| Crystal | Space group | Case | Functional | Result |
|---|---|---|---|---|
| cubic Fr$_{2}$MnCl$_{6}$ | Fm$\bar{3}$m | - | HISS | net magnetic moment μ 0.33 μB per atom |
| rhombohedral Cu$_{2}$ZrCl$_{6}$ | R$\bar{3}$ | - | rVV10 | average volume per atom 23.2 Å³ per atom |
| AlB2-type TiB2 | P6/mmm | - | rVV10 | D(E) averaged from about 0.4 eV below to about 0.4 eV above E$_{F}$ 0.147 states/eV per atom |
| monoclinic AcCuF$_{6}$ | C2/m | at 7.5 GPa | DFT (r2SCAN) | calculated band gap E$_{g}$ 1.96 eV |